Calculated properties

1. VTi2S4 (#12): HSE calculated least direct gap 0.87 eV
2. Ni2HgBr6 (#162): HSE calculated least direct gap 3.39 eV, calculated band gap with spin-orbit coupling 3.25 eV
3. LaSO4Cl (#14): r²SCAN calculated least direct gap 4.88 eV
4. C13H14O2 (P21): HSE calculated least direct gap 3.73 eV, calculated band gap with spin-orbit coupling 3.73 eV
5. SrH4S3 (#26): r2SCAN+rVV10 calculated least direct gap 4.29 eV
6. Rb2Mn(SeO4)2·6H2O (P21/c): HSE calculated least direct gap 4.23 eV
7. Sc2OCl3 (C2/m): HSE calculated least direct gap 1.44 eV, calculated band gap with spin-orbit coupling 1.44 eV
8. Na2MnRh2S6 (C2/m): HSE calculated least direct gap 1.53 eV
9. usovite-type Fe2CuCaBa2F14: HSE calculated least direct gap 5.18 eV
10. Al6YSi18O2N30 (#1): r²SCAN calculated least direct gap 0.36 eV
11. aluminum thallium sulfate (#164): HSE calculated least direct gap 6.79 eV, calculated band gap with spin-orbit coupling 6.35 eV, calculated least direct gap with spin-orbit coupling 6.48 eV
12. Fe2Ni2Li3O8 (#2): HSE calculated least direct gap 1.58 eV